DFT results

Compound & Space group & Functional & Theoretical bandgap energy [eV] \\
\hline
Fe1 O6 Rh1 Sr2 & Fm-3m, cubic & HSE06 & 0.00 \\